Calculated properties

crystal; space group; method; result
HfSBr; R3m; r²SCAN+rVV10; bulk modulus B0 43 GPa
Mg2RuSi2; C2/m; r²SCAN+rVV10; formation energy -0.36 eV atom⁻¹
RbGdSe2; R-3m; r²SCAN with the gap of HSE06, with independent particles; "extinction coefficient κ of the film at a wavelength of 365 nm 0.36; film refractive index at 365 nm 3.10"
Rb3Au3As2; R-3m; QSGW; computed energy band gap 2.47 eV
SrMgSi; Pnma; r²SCAN; atomic volume 25.3 Å3/atom
Al2Te5; C2/m; r²SCAN; computed Kane energy parameter of the lowest vertical band-to-band transition 0.08 eV
Sr2Ge3O8; C2/m; HSE06; computed minimum direct band gap 5.06 eV
Ca4ZrO6; R-3c; r²SCAN; "calculated density 3.82 g/cc; decomposition energy ΔEd (compound minus competing phases) 139 meV atom⁻¹; cohesion energy 6.08 eV atom⁻¹"